| Compound | Symmetry | Theory | Calculated band gap [eV] |
|---|---|---|---|
| Zn3Se2S | Cc | r2SCAN | 2.1 |
| AlSiCN | P3m1 | GW (G₀W₀@r2SCAN) | 4.9 |
| Ba6ZrS8 | Fm-3m | evGW0 | 4.1 |
| SrMg5Sb4 | P-3m1 | HSE06 | 0.9 |